First-principles data

MoSeTe3W, two-dimensional crystal | DFT-PBEsol | E_mix (reference: WMoSe4 and WMoTe4 sheets of the same type) 13.01 meV atom⁻¹
MoSe3TeW, two-dimensional crystal | MACE-MPA-0+D3(BJ) (machine-learned potential) | E_mix (reference: WMoSe4 and WMoTe4 sheets of the same type) 4.534 meV atom⁻¹